First-principles data

We ran r2SCAN+rVV10 on the reaction HfCl4 → HfCl3* + Cl* at a full inhibitor layer of isopropanol (bound by iPrOH → C3H7O* + ½ H2; 4.0 per nm²), less one molecule per cell, on bare W(110) surface (1.48 nm² of surface per supercell) (remark: an unconfirmed saddle) and found that its Bader partial charge on the reacting W atom in the transition-state structure is 0.11 e, its Bader partial charge on the reacting Hf atom in the transition-state structure is 2.02 e and its Bader partial charge on the reacting Cl atom in the transition-state structure is -0.68 e.